Simulation summary

formula & symmetry & case & functional & result \\
\hline
tetragonal Ga$_3$Co$_4$Ge & P4/mmm & - & r2SCAN meta-GGA & V/N 11.7 Å³/atom \\
cubic Ni$_4$CdSc & F-43m & -1% uniaxial strain along [001] & MACE-MPA-0 (machine-learned potential) & wavenumber of the lowest-lying optical phonon at the Brillouin zone centre (negative if imaginary) 113.6 cm^-1 \\